Simulation summary

HSE06 on r2SCAN geometries gives a Zn atom (bonded to 4 O at 1.94 to 2.08 Å) in amorphous In-Ga-Zn oxide (In:Ga:Zn = 1:3:6) (defect-free, quenched sample 7) (remark: such values missed their lab check; a learned potential made the glass) a ⁶⁷Zn NMR quadrupolar coupling parameter C_Q of 19.0 MHz.
r²SCAN predicts that a Zn atom (bonded to 4 O; 2.52 Å from the defect) at an O vacancy holding two H (charge +2; as one H on metal and a hydroxyl; the missing O was bonded to 2 Ga and 2 Zn; nearest metals Zn at 1.5 Å, Ga at 1.9 Å, Zn at 2.2 Å, Ga at 2.3 Å and Ga at 3.3 Å) in amorphous In-Ga-Zn oxide (In:Ga:Zn = 1:3:2) (remark: such values missed their lab check; a learned potential made the glass) has a ⁶⁷Zn NMR quadrupolar coupling parameter C_Q of 15.0 MHz and a ηQ of 0.46.
HSE06 on r2SCAN geometries gives a Zn atom (bonded to 4 O; 3.22 Å from the defect) (the higher in coupling of 2 such) at an O vacancy (charge 0; the missing O was bonded to 2 In and 2 Zn; nearest metals In at 1.7 Å, Zn at 2.1 Å, Zn at 2.4 Å, In at 2.6 Å and Zn at 3.2 Å) in amorphous In-Zn oxide (In:Zn = 1:2) (remark: such values missed their lab check; a learned potential made the glass; it may ionize in a larger cell) a ⁶⁷Zn NMR quadrupolar coupling parameter C_Q of 27.7 MHz.
LAK on r2SCAN geometries gives a Zn atom (bonded to 5 O; 3.82 Å from the defect) at an O vacancy holding one H (charge -1; as H on metal; the missing O was bonded to 1 In and 3 Zn; nearest metals Zn at 1.9 Å, Zn at 2.0 Å, Zn at 2.1 Å, In at 2.2 Å and Zn at 3.1 Å) in amorphous In-Zn oxide (In:Zn = 1:3) (remark: such values missed their lab check; a learned potential made the glass; it may ionize in a larger cell; metals trap two of the electrons, and in HSE06 such forms are almost never as stable as charge +1) a ⁶⁷Zn NMR quadrupolar coupling parameter C_Q of 25.5 MHz.
LAK on r2SCAN geometries gives a Zn atom (bonded to 4 O; 3.24 Å from the defect) at interstitial H (charge -1; as a hydroxyl; nearest metals Ga at 2.5 Å, Zn at 2.6 Å, Zn at 2.7 Å, Zn at 2.8 Å and Ga at 2.8 Å) in Ga-Zn-O in the amorphous phase (Ga:Zn at. ratio 1:2) (remark: such values missed their lab check; a learned potential made the glass; metals trap two of the electrons, and in HSE06 such forms are almost never as stable as charge +1; the sign means little, as η is near 1) a ⁶⁷Zn NMR quadrupolar coupling parameter C_Q of -16.6 MHz.
HSE06 on r2SCAN geometries predicts that a Zn atom (bonded to 4 O; 3.34 Å from the defect) at an O vacancy holding two H (charge 0; as two H on metals; the missing O was bonded to 4 In; nearest metals In at 2.1 Å, In at 2.3 Å, In at 2.4 Å, In at 2.8 Å and Zn at 3.7 Å) in In-Zn-O in the amorphous phase (In:Zn at. ratio 2:1) (remark: such values missed their lab check; a learned potential made the glass) has a ⁶⁷Zn NMR quadrupolar coupling parameter C_Q of -23.8 MHz.
HSE06 on r2SCAN geometries predicts that a Zn atom (bonded to 4 O; 2.87 Å from the defect) at interstitial H (charge -1; as a hydroxyl; nearest metals Zn at 2.3 Å, Zn at 2.5 Å, Zn at 2.6 Å, Zn at 2.6 Å and Ga at 2.8 Å) in Ga-Zn-O in the amorphous phase (Ga:Zn at. ratio 1:1) (remark: such values missed their lab check; a learned potential made the glass; metals trap two of the electrons) has a ⁶⁷Zn NMR quadrupolar coupling parameter C_Q of 10.3 MHz.
LAK on r2SCAN geometries gives a Zn atom (bonded to 4 O; 3.53 Å from the defect) at an O vacancy (charge +2; the missing O was bonded to 1 Ga and 3 Zn; nearest metals Zn at 1.7 Å, Zn at 2.4 Å, Ga at 2.4 Å, Zn at 3.0 Å and Ga at 3.3 Å) in amorphous multicomponent oxide with In, Ga and Zn cations in a mole ratio of 1:1:2 (remark: such values missed their lab check; a learned potential made the glass; includes a lasting rearrangement of the glass) a ⁶⁷Zn NMR quadrupolar coupling parameter C_Q of -16.3 MHz.
HSE06 on r2SCAN geometries gives a Zn atom (bonded to 4 O at 1.93 to 2.09 Å) (the lower in coupling of 2 such) in amorphous multicomponent oxide with In, Ga and Zn cations in a mole ratio of 1:1:4 (pristine, quenched model 6) (remark: such values missed their lab check; a learned potential made the glass) a ⁶⁷Zn NMR quadrupolar coupling parameter C_Q of -20.4 MHz.
r²SCAN gives a Zn atom (bonded to 5 O at 1.92 to 2.26 Å) in amorphous Ga-Zn oxide (Ga:Zn = 2:1) (defect-free, quenched sample 6) (remark: such values missed their lab check; a learned potential made the glass) a ⁶⁷Zn NMR quadrupolar coupling parameter C_Q of -22.8 MHz and a ηQ of 0.70.
r²SCAN predicts that a Zn atom (neighbours O at 1.95, 1.99 and 2.03 Å; H at 1.65 Å; nearest metal Ga at 2.74 Å; 1.65 Å from the defect) at an O vacancy with one H 2.1 Å away (charge -1; as H on metal; the missing O was bonded to 2 Ga and 1 Zn; the metals nearest to the vacant site are Ga at 1.4 Å, Ga at 1.4 Å, Zn at 1.9 Å, Ga at 3.8 Å and In at 3.8 Å) in amorphous InGaZnO4 of low density (5.24 g/cm³) (remark: such values missed their lab check; a learned potential made the glass; metals trap two of the electrons, and in HSE06 such forms are almost never as stable as charge +1) has a ⁶⁷Zn NMR quadrupolar coupling parameter C_Q of 15.7 MHz and a ηQ of 0.85.
HSE06 on r2SCAN geometries gives a Zn atom (bonded to 4 O at 1.94 to 2.08 Å) in Ga-Zn-O in the amorphous phase (Ga:Zn at. ratio 1:5) (pristine, quenched model 3) (remark: such values missed their lab check; a learned potential made the glass) a ⁶⁷Zn NMR quadrupolar coupling parameter C_Q of -20.3 MHz.
LAK on r2SCAN geometries predicts that a Zn atom (bonded to 4 O; 3.51 Å from the defect) at an O vacancy with one H 3.4 Å away (charge -1; as H on metal; the missing O was bonded to 2 In, 1 Ga and 1 Zn; the metals nearest to the vacant site are In at 1.9 Å, In at 1.9 Å, In at 2.5 Å, Zn at 2.5 Å and Ga at 3.3 Å) in amorphous multicomponent oxide with In, Ga and Zn cations in a mole ratio of 3:1:1 (remark: such values missed their lab check; a learned potential made the glass; metals trap two of the electrons, and in HSE06 such forms are almost never as stable as charge +1) has a ⁶⁷Zn NMR quadrupolar coupling parameter C_Q of 7.7 MHz.
r²SCAN predicts that a Zn atom (bonded to 4 O; 2.55 Å from the defect) at interstitial H (charge +1; as a hydroxyl; nearest metals Zn at 2.4 Å, Zn at 2.5 Å, Zn at 2.6 Å, Ga at 2.9 Å and Zn at 3.2 Å) in amorphous multicomponent oxide with In, Ga and Zn cations in a mole ratio of 2:1:3 (remark: such values missed their lab check; a learned potential made the glass; includes a lasting rearrangement of the glass) has a ⁶⁷Zn NMR quadrupolar coupling parameter C_Q of 11.3 MHz and a ηQ of 0.74.
r²SCAN predicts that a Zn atom (bonded to 4 O at 1.90 to 2.02 Å) in amorphous multicomponent oxide with In, Ga and Zn cations in a mole ratio of 1:2:1 (pristine, quenched model 5) (remark: such values missed their lab check; a learned potential made the glass) has a ⁶⁷Zn NMR quadrupolar coupling parameter C_Q of 17.0 MHz and a ηQ of 0.31.
r²SCAN gives a Zn atom (bonded to 4 O at 1.89 to 2.08 Å) in In-Zn-O in the amorphous phase (In:Zn at. ratio 1:1) (pristine, quenched model 5) (remark: such values missed their lab check; a learned potential made the glass) a ⁶⁷Zn NMR quadrupolar coupling parameter C_Q of -27.0 MHz and a ηQ of 0.52.
r²SCAN predicts that a Zn atom (bonded to 4 O; 3.90 Å from the defect) at an O vacancy (charge 0; the missing O was bonded to 2 In and 1 Zn; nearest metals In at 1.9 Å, Zn at 2.3 Å, Zn at 2.6 Å, In at 2.7 Å and Zn at 3.2 Å) in amorphous multicomponent oxide with In, Ga and Zn cations in a mole ratio of 2:1:2 (remark: such values missed their lab check; a learned potential made the glass; it may ionize in a larger cell) has a ⁶⁷Zn NMR quadrupolar coupling parameter C_Q of 27.5 MHz and a ηQ of 0.66.
HSE06 on r2SCAN geometries gives a Zn atom (with a share of the trapped electrons; neighbours O at 1.94, 1.98 and 1.99 Å; nearest metal In at 2.72 Å; 2.77 Å from the defect) at interstitial H (charge -1; as a hydroxyl; nearest metals Zn at 2.4 Å, Zn at 2.4 Å, Zn at 2.6 Å, Zn at 2.8 Å and In at 2.9 Å) in In-Zn-O in the amorphous phase (In:Zn at. ratio 1:5) (remark: such values missed their lab check; a learned potential made the glass; it may ionize in a larger cell; metals trap two of the electrons, and in HSE06 such forms are almost never as stable as charge +1) a ⁶⁷Zn NMR quadrupolar coupling parameter C_Q of -12.5 MHz and a ηQ of 0.69.